Computed values

- (010) HfWO₄ surface [#65], 13.9 Å slab: r2SCAN density of states N(E) averaged over approximately EF ± 0.2 eV 0.589 states/eV per atom
- MnFePdSi [#216]: PW91 density of states N(E) averaged over approximately EF ± 0.2 eV 0.424 states/eV per atom, mean Fermi speed 4.233 10⁵ m/s, DOS spin polarization near EF 52.41 %, maximum local spin moment 3.126 μ_B
- (0001) hcp Sc surface, 5.1 Å slab: rSCAN density of states N(E) averaged over approximately EF ± 0.2 eV 2.576 states/eV per atom
- (010) ordered Zr₀.₅Ti₀.₅Si₂ surface [#38], 3.6 Å slab: PBE density of states N(E) averaged over approximately EF ± 0.2 eV 0.920 states/eV per atom
- PdCd₃ [#221]: vdW-DF-cx (remark: doubtful) density of states N(E) averaged over approximately EF ± 0.2 eV 0.299 states/eV per atom
- CaNiPI [R3m], sheet, 1 layer: LDA density of states N(E) averaged over approximately EF ± 0.2 eV 0.784 states/eV per atom
- (112̄0) Al₂Cu surface [#164], 5.7 Å slab: PBEsol (remark: doubtful) density of states N(E) averaged over approximately EF ± 0.2 eV 0.345 states/eV per atom
- α-TiCl₃, two-dimensional structure, 1-layer: PBE+D3(BJ) density of states N(E) averaged over approximately EF ± 0.2 eV 0.687 states/eV per atom, DOS spin polarization near EF 99.99 %, maximum local spin moment 0.759 μ_B
- Pd2BiSb [P-6m2], (11-20) surface, 4.2 Å film: PW91 density of states N(E) averaged over approximately EF ± 0.2 eV 0.559 states/eV per atom
- VO2(B) [C2/m], (001) surface, 18.5 Å film: r2SCAN+D3(BJ)-ATM density of states N(E) averaged over approximately EF ± 0.2 eV 0.325 states/eV per atom, DOS spin polarization near EF 100 %, maximum local spin moment 1.014 μ_B
- TiSnSe₄ [#10]: r2SCAN density of states N(E) averaged over approximately EF ± 0.2 eV 0.237 states/eV per atom
- (001) FeB-type HfSi surface, 10.4 Å slab: revPBE density of states N(E) averaged over approximately EF ± 0.2 eV 0.613 states/eV per atom
- AlCu, (110)-oriented film, approx. thickness 8 Å, In instead of the outermost Al: PBE (remark: doubtful) density of states N(E) averaged over approximately EF ± 0.2 eV 0.307 states/eV per atom
- (001) ordered W₀.₅Mo₀.₅ surface [#74], 4.4 Å slab: r2SCAN density of states N(E) averaged over approximately EF ± 0.2 eV 0.808 states/eV per atom
- (001) ZrTa₂C₃ surface [#139], 20.3 Å slab: LDA density of states N(E) averaged over approximately EF ± 0.2 eV 0.340 states/eV per atom
- NiFe, (001) film, about 9 Å thick ({10-10} on the underlying hexagonal axes), with Ru for the outermost Fe: r2SCAN density of states N(E) averaged over approximately EF ± 0.2 eV 0.760 states/eV per atom, DOS spin polarization near EF -33.34 %, maximum local spin moment 2.922 μ_B
- LuLaTe₆ [#38], two-dimensional structure, layer count 2: PBE+D3(BJ) density of states N(E) averaged over approximately EF ± 0.2 eV 0.240 states/eV per atom
- Na2AgSn [P63/mmc], (10-10) surface, 4.2 Å film: WC (remark: doubtful) density of states N(E) averaged over approximately EF ± 0.2 eV 0.395 states/eV per atom
- (100) KNi₂Se₂ surface [#139], 7.7 Å slab: LDA density of states N(E) averaged over approximately EF ± 0.2 eV 1.056 states/eV per atom
- (010) ordered TaAs₀.₅P₀.₅ surface [#44], 5.1 Å slab: PBEsol density of states N(E) averaged over approximately EF ± 0.2 eV 0.942 states/eV per atom
- ZrTiSi2 [Pmn21], (010) surface, 13.5 Å film: PW91 density of states N(E) averaged over approximately EF ± 0.2 eV 0.559 states/eV per atom
- (100) Ni₂B surface [#140], 9.8 Å slab: PBEsol density of states N(E) averaged over approximately EF ± 0.2 eV 0.719 states/eV per atom
- In₂GaSe₄ [#156], two-dimensional structure, layer count 2: PBE+D3(BJ) density of states N(E) averaged over approximately EF ± 0.2 eV 0.445 states/eV per atom
- TaN, (112̄0)-oriented film, approx. thickness 7 Å, W instead of the outermost Ta: revPBE density of states N(E) averaged over approximately EF ± 0.2 eV 0.514 states/eV per atom
- (112̄0) NbSiC₂ surface [#160], 4.8 Å slab: PBE density of states N(E) averaged over approximately EF ± 0.2 eV 0.264 states/eV per atom
- GaAl₂, (001)-oriented film, film thickness ~9 Å, {111}-oriented with respect to the parent cubic axes, Sn in place of the outermost Al: r2SCAN density of states N(E) averaged over approximately EF ± 0.2 eV 0.489 states/eV per atom
- (001) orthorhombic NiGe surface [#62], 8.6 Å slab: PBEsol density of states N(E) averaged over approximately EF ± 0.2 eV 0.491 states/eV per atom
- In, (001)-oriented film, approx. thickness 11 Å, Cu instead of the outermost In: r2SCAN (remark: doubtful: the k-mesh, or the interpolation on it, may be too coarse) density of states N(E) averaged over approximately EF ± 0.2 eV 0.360 states/eV per atom
- (112̄0) CoFe surface [#187], 8.6 Å slab: LDA (remark: doubtful) density of states N(E) averaged over approximately EF ± 0.2 eV 2.496 states/eV per atom
- TiTaSi₄ [#22]: PBE density of states N(E) averaged over approximately EF ± 0.2 eV 0.247 states/eV per atom
- ReCoP [Pnma], (010) surface, 3.8 Å film: PBEsol density of states N(E) averaged over approximately EF ± 0.2 eV 1.233 states/eV per atom
- (001) Ta₂NbGe₄Si₂ surface [#21], 13.4 Å slab: r2SCAN density of states N(E) averaged over approximately EF ± 0.2 eV 0.648 states/eV per atom